Computed values

Crystal  Symmetry  System  Functional  Remark  Highest optical phonon frequency at Γ [cm⁻¹]
KCsPF₆  P3m1  -  SevenNet-0 (machine-learned potential)  without LO-TO splitting  760
MnCo intermetallic  Pmma  -  MEAM (force field)  without LO-TO splitting  254
molybdenum arsenide (MoAs₂)  C2/m  +4.5% uniaxial strain along [001]  LDA  without LO-TO splitting  319
Cd₂K₂OSe₂  C2/m  -3% biaxial strain in the (010) plane  PBEsol  without LO-TO splitting  596